Computed values

K2BrI [P4/mmm] | DFT-PBEsol | m_e* 0.35 mₑ
B1 MgS, biaxially strained by +1.5% in the (111) plane | RPBE | m_e* 0.35 mₑ
monoclinic ordered Ge0.25Si0.75O2 [#12], +1% biaxial strain parallel to (100), zero out-of-plane strain | revPBE+D3(BJ) | m_e* 0.41 mₑ
tetragonal SnTi2PbO6 [#123], under an applied pressure of 4.5 GPa | DFT-PBE (remark: doubtful: the result may have an error that comes from the set-up or the analysis) | m_e* 0.66 mₑ